First-principles data

Crystal  Case  Theory  Remark  Result
a-InGaZnO$_4$ (low density, 5.53 g/cc)  O atom (bonded to 2 In and 2 Zn at 1.92 to 2.30 Å), defect-free, melt-quenched sample 8  r2SCAN with semicore states  such values missed their lab check; a learned potential made the glass  ¹⁷O quadrupole coupling constant (C_Q) 2.40 MHz
amorphous oxide with a metal composition of In:Ga:Zn = 1:3:6  O atom (bonded to 2 In, 1 Ga and 1 Zn; 3.37 Å from the defect) at an O vacancy holding two H (charge 0; as two H on metals; the missing O was bonded to 1 In, 1 Ga and 1 Zn; nearest metals Ga at 2.2 Å, Zn at 2.2 Å, In at 2.3 Å, Zn at 3.3 Å and Zn at 3.5 Å)  r2SCAN  such values missed their lab check; a learned potential made the glass  ¹⁷O quadrupole coupling constant (C_Q) 5.01 MHz; quadrupole asymmetry parameter η 0.08
amorphous oxide with a metal composition of In:Ga:Zn = 4:2:3  O atom (of a hydroxyl; neighbours In at 2.08 Å (which has 6 O), In at 2.18 Å (5 O), Zn at 2.27 Å (5 O); H at 1.010 Å; 1.01 Å from the defect) at interstitial H (charge +1; as a hydroxyl; nearest metals Zn at 2.5 Å, Zn at 2.5 Å, In at 2.5 Å, Ga at 2.8 Å and Ga at 2.8 Å)  r2SCAN  such values missed their lab check; a learned potential made the glass  ¹⁷O quadrupole coupling constant (C_Q) 4.68 MHz; quadrupole asymmetry parameter η 0.58
Ga$_2$O$_3$ in the amorphous phase  O atom (neighbours Ga at 1.77 Å (which has 4 O), Ga at 1.89 Å (5 O), Ga at 1.96 Å (3 O); 3.34 Å from the defect) at an O vacancy holding one H (charge -1; as H on metal; the missing O was bonded to 3 Ga; nearest metals Ga at 1.7 Å, Ga at 1.9 Å, Ga at 2.3 Å, Ga at 3.4 Å and Ga at 3.6 Å)  r2SCAN  such values missed their lab check; a learned potential made the glass; metals trap two of the electrons, and in HSE06 such forms are almost never as stable as charge +1  ¹⁷O quadrupole coupling constant (C_Q) 4.77 MHz; quadrupole asymmetry parameter η 0.46